La2HgO2S2 in No. 137 by r2SCAN -> in-plane (ab) electron effective mass 0.39 m₀, effective electron mass in the c direction 0.53 m₀